PBE+D3(BJ) predicts that In3GaSe3S (P3m1) (at 8 GPa) has a mean atomic volume of 23 Å3/atom.